compound & method & remark & result \\
\hline
Re diffusion along the Σ11 (113)[1-10] symmetric tilt grain boundary in fcc Ir & r2SCAN & this method missed its lab check & Arrhenius activation energy for diffusion along [1-10], including any point-defect formation term 3.08 eV; Arrhenius activation energy for diffusion along [33-2], including any point-defect formation term 4.62 eV \\
Si diffusion along the (21-31) twin boundary in hcp Ru & r2SCAN & this method missed its lab check & Arrhenius activation energy for diffusion along [-12-1-3], including any point-defect formation term 2.10 eV; activation energy including any defect formation (in the plane, perpendicular to [-12-1-3]) 2.61 eV; change in diffusion activation energy from bulk to boundary (direction of lowest activation energy) -2.22 eV; difference between grain-boundary and bulk activation energies plus segregation energy (lowest-barrier direction) -3.35 eV \\
Pd diffusion in bulk fcc Cu & r2SCAN & this method missed its lab check & total activation energy for diffusion 2.07 eV \\